Computed values

| Formula | Functional | Remark | Result |
|---|---|---|---|
| Si(110) with a W2C(010) overlayer | r2SCAN+rVV10 | this method failed a lab check: work of separation | ideal work of separation (W_sep) 3.80 J/m2 |
| YCrO3(001) with a Na2PtO2(001) overlayer | r2SCAN+rVV10 | - | ideal work of separation (W_sep) 1.14 J/m2; shortest interatomic distance across the interface 2.24 Å; interface dipole barrier -2.34 eV |
| ThIr5(0001) with an Au(111) overlayer, fit 2 | r2SCAN+rVV10 | - | ideal work of separation (W_sep) 3.60 J/m2; shortest interatomic distance across the interface 2.72 Å; V_CPD 0.403 eV |
| Rh(111) in contact with fluorite-structured SrF2(111) | r2SCAN+rVV10 | this method failed a lab check: a work of adhesion's change between two substrates | separation work 0.590 J/m2; Wad (capped at 2γ_metal) 0.593 J/m2; angle of contact 141 degrees |
| RbLuS2(0001) with a FeCo(110) overlayer, fit 2 | r2SCAN+rVV10 | this method failed a lab check: work of separation | ideal work of separation (W_sep) 0.448 J/m2 |
| GaSb(110) with a SrO(100) overlayer | r2SCAN+rVV10 | - | ideal work of separation (W_sep) 0.468 J/m2; shortest interatomic distance across the interface 1.88 Å; interface dipole barrier -1.98 eV |
| Al(110) with a Co2MnSi(110) overlayer | r2SCAN+rVV10 | - | ideal work of separation (W_sep) 3.45 J/m2; shortest interatomic distance across the interface 2.38 Å; V_CPD 0.572 eV |
| Bi(0001) on Mo2N(101) (anti-anatase structure) | r2SCAN+rVV10 | - | separation work 1.37 J/m2; angle of contact 0 degrees; interfacial separation 1.75 Å |